PuNi3-type YIr3(10-11) surface by r2SCAN meta-GGA → work function 3.4 eV